Calculated properties

According to HSE06 with spin-orbit coupling where it matters, at 300 K, K40Cu7AsO16Se8 (space group Fmm2) (carriers: electrons) has a density-of-states mass of the electrons in HSE06 of 0.72 mₑ.
At the r2SCAN meta-GGA level, a (041) slab of GdNi4Al (space group Cmmm) shows a work function of 3.92 eV.
At the r²SCAN+rVV10 level, CsTi3Bi3 (space group C2/m) (spin-unpolarized) shows a density of 7.74 g/cm³, a cohesive energy of 3.69 eV/atom and a states at Fermi level of 0.938 per eV per atom.
At the DFT (PBEsol) level, Zr4O5N2 (space group C2/m) shows a shear modulus of 52 GPa and a Young's modulus of 139 GPa.
At the r2SCAN meta-GGA level, a (01-1) slab of K2PbOTe (space group P-1) shows a surface energy of 0.14 J/m2.
At the r2SCAN meta-GGA level, palladium(IV) oxide (PdO2) (space group Pnnm) shows a bulk modulus of 208 GPa.
Measurements on Nb2O5 (phase not stated) find an ionisation energy of 7.79 eV and an electron affinity of 4.25 eV. At the band alignment in G0W0 (on r²SCAN's bands) level, the (001) surface of R-Nb2O5 (space group C2/m) shows an ionisation energy by G0W0 of 9.50 eV and an electron affinity by G0W0 at the most stable face of 5.57 eV.
According to r2SCAN meta-GGA, MgFe2Ir4Al (space group P4/mmm) has a bulk modulus of 232 GPa.